Calculations on one Ar atom captured by the Al monovacancy in Mo₃Al intermetallic (Pm3̄n) (Ar adjacent to 12 Mo) with PBEsol on rescaled r2SCAN geometries (remark: not checked against measurements) yield a vacancy trapping energy of interstitial argon neglecting zero-point energy (positive when trapping is favorable) of 6.11 eV and an E_b(Ar–vacancy) for interstitial Ar (positive = bound, incl. r²SCAN ZPE) of 6.15 eV. Calculations on one Ar atom captured by the C monovacancy in titanium aluminum carbide Ti₂AlC (P6₃/mmc) (Ar adjacent to 6 Ti) with r2SCAN meta-GGA (remark: not checked against measurements) yield a vacancy trapping energy of interstitial argon neglecting zero-point energy (positive when trapping is favorable) of 0.39 eV and an E_bind(Ar_i–vacancy) incl. ZPE (attraction positive) of 0.38 eV. With RPBE on rescaled r2SCAN geometries, we obtain for one Ar atom captured by the Sc monovacancy in ScAl intermetallic (Pm3̄m) (Ar coordination: 8 Al + 6 Sc) (remark: not checked against measurements) a vacancy trapping energy of interstitial argon neglecting zero-point energy (positive when trapping is favorable) of 3.67 eV and an E_b(Ar–vacancy) for interstitial Ar (positive = bound, incl. r²SCAN ZPE) of 3.69 eV.